DFT results

Calculations on Zn2PAt (110) [I-42d] (4.2 Å film) with HSE06 hybrid DFT yield a surface energy of 0.33 J/m2.
With PET-OMAD-S (machine-learned potential), we obtain for Pb3Sn2Se5 (11-20) [R-3m] (8.5 Å film) a surface energy of 0.31 J/m2.
With PET-OMat-S (machine-learned potential), we obtain for Rh4Ni (001) [Immm] (13.2 Å film) a surface energy of 2.32 J/m2.
Calculations on BaScAs (101) [P4/nmm] (15.9 Å film) with r2SCAN+SOC (remark: doubtful: it includes the strain energy of another functional's geometry) yield a surface energy of 0.85 J/m2.
With SevenNet-l3i5 (machine-learned potential), we obtain for UAsS (100) [P4/nmm] (7.6 Å film) a surface energy of 1.03 J/m2.
With DFT (PBEsol), we obtain for PtNi3 (10-10) [R-3m] (5.3 Å film) a surface energy of 2.32 J/m2.
With PET-OMat-S (machine-learned potential), we obtain for Co2SnGe (001) [P21/c] (8.1 Å film) a surface energy of 1.48 J/m2.
Calculations on the (100) surface of La4Cu2O [I4/mmm] (7.4 Å film) with r2SCAN meta-GGA yield a surface energy of 0.92 J/m2.
Calculations on CaAg2GeF8 (010) [Cmmm] (11.4 Å film) with HISS (remark: doubtful: it includes the strain energy of another functional's geometry) yield a surface energy of 0.06 J/m2.
With r2SCAN+SOC, we obtain for CaRhZn (010) [Pnma] (8.7 Å film) (remark: doubtful: it includes the strain energy of another functional's geometry) a surface energy of 1.07 J/m2.
With DFT (PBEsol), we obtain for SrLa4Te5 (100) [I4/mmm] (6.8 Å film) a surface energy of 0.78 J/m2.
With DFT (PBEsol), we obtain for Hf3Zr2Mn (100) [Cmmm] (7.3 Å film) a surface energy of 1.83 J/m2.
Calculations on TiNiCuAl (110) [F-43m] (10.4 Å film) with HSE06 hybrid DFT (remark: doubtful: it includes the strain energy of another functional's geometry) yield a surface energy of 2.02 J/m2.
With DFT-LDA, we obtain for RhPtGe (110) [F-43m] (4.1 Å film) (remark: doubtful: it includes the strain energy of another functional's geometry) a surface energy of 2.03 J/m2.
Calculations on Mg4PdAu2 (0001) [R-3m] (14.6 Å film) with DFT-LDA (remark: doubtful: it includes the strain energy of another functional's geometry) yield a surface energy of 0.93 J/m2.
Calculations on CsYSnCl6 (11-20) [P312] (3.6 Å film) with SevenNet-0 (machine-learned potential) yield a surface energy of 0.14 J/m2.